| formula | symmetry | case | functional | result |
|---|---|---|---|---|
| PtIr3GeSi3 | Pm | under uniaxial strain of +0.8% in the [010] direction | DFT-PBEsol | longest Si bond length in the first coordination shell 2.849 Å; average Poisson strain -0.262 % |
| ZrTa3Si4 | Pmm2 | at 4 GPa | DFT (LDA) | longest Si bond length in the first coordination shell 2.961 Å; relative volume change -2.323 % |
| In4SiO8 | C2/m | at 1.5 GPa | DFT (r2SCAN) | longest Si bond length in the first coordination shell 1.692 Å; relative volume change -2.303 % |
| Si3GeSn2 | Imm2 | - | DFT-PBEsol | longest Si bond length in the first coordination shell 2.578 Å |
| SnGe2Si3N8 | Pm | under biaxial strain of +3.6% in the (001) plane | DFT-PBEsol | longest Si bond length in the first coordination shell 1.839 Å; lattice strain perpendicular to the (001) planes -3.460 % |
| CuInSiO4 | I212121 | - | DFT (r2SCAN) | longest Si bond length in the first coordination shell 1.645 Å |
| GeSi3O8 | C2/m | under uniaxial strain of -1% in the [001] direction | DFT (LDA) | longest Si bond length in the first coordination shell 1.822 Å; average Poisson strain 0.311 % |
| NbMoTiVSi4 | Pmm2 | under biaxial strain of -1.2% in the (010) plane | DFT-PBEsol | longest Si bond length in the first coordination shell 3.048 Å; lattice strain perpendicular to the (010) planes 1.057 % |
| Sn4SiGe3 | Cm | under biaxial strain of +1.5% in the (001) plane | DFT-PBEsol | longest Si bond length in the first coordination shell 2.630 Å; lattice strain perpendicular to the (001) planes -1.155 % |
| beta-silicon tetrabromide | - | under uniaxial strain of -0.75% in the [001] direction | r2SCAN+D3(BJ) | longest Si bond length in the first coordination shell 2.196 Å |
| SnSi2O6 | C2 | at 3 GPa | DFT-PBE | longest Si bond length in the first coordination shell 1.643 Å; relative volume change -8.425 % |
| GeSi5N8 | Pm | under biaxial strain of -1% in the (010) plane | DFT (r2SCAN) | longest Si bond length in the first coordination shell 1.749 Å; lattice strain perpendicular to the (010) planes 0.423 % |
| α-ZrSi | Pnma | -1.5% biaxial strain in the (001) plane | DFT-PBEsol | longest Si bond length in the first coordination shell 2.884 Å; lattice strain perpendicular to the (001) planes 0.773 % |
| MnP-type palladium monosilicide | - | - | DFT-PBE | longest Si bond length in the first coordination shell 2.776 Å |
| W2MoSi6 | C222 | under biaxial strain of -1% in the (001) plane | DFT-PBE | longest Si bond length in the first coordination shell 2.669 Å; lattice strain perpendicular to the (001) planes 0.675 % |
| Si4CSn3 | Pm | under uniaxial strain of +0.8% in the [100] direction | DFT (r2SCAN) | longest Si bond length in the first coordination shell 2.714 Å; average Poisson strain -0.242 % |